Within PBEsol, γ-germanium nitride (under uniaxial strain of +3% in the [001] direction) is found to have a volume of 10 Å³/atom.

Fe3CdSn [No. 160] (-1.5% (0001) biaxial strain) was studied in PET-OMat-S (machine-learned potential), where its volume equals 16 Å³/atom.

Within PBEsol, ordered Ge0.75Si0.25O2 [No. 12] (under uniaxial strain of -1.6% in the [100] direction) is found to have a volume of 9 Å³/atom.

Within GFN1-xTB (tight binding), ZrTi6N7 [No. 12] (-0.8% (001) biaxial strain) is found to have a volume of 9 Å³/atom.